Computed values

v2-sregTM run on Ti2Cu3 [I4/mmm, tetragonal] finished: average DOS within approximately ±0.2 eV of the Fermi level = 0.661 states/eV per atom, near-E_F spin polarization = -17.26 %, maximum spin magnetic moment on a single atom = 0.381 Bohr magnetons
hybrid DFT (HSE06) run on Co5AlCu [I4mm, tetragonal], cell parameters taken from Co5NiCu finished: average DOS within approximately ±0.2 eV of the Fermi level = 0.317 states/eV per atom, near-E_F spin polarization = -38.24 %, maximum spin magnetic moment on a single atom = 1.984 Bohr magnetons